compound	system	method	remark	calculated band gap (counting any defect levels) [eV]
antipolar orthorhombic Pbca HfO2 with a titanium cation fraction of 12.5%	in-plane cell vectors of the polar phase's (111) plane scaled by +2% biaxial strain, own orientation of lowest energy, one special quasi-random Hf28Ti4O64 cell	PBEsol	not checked against measurements	2.84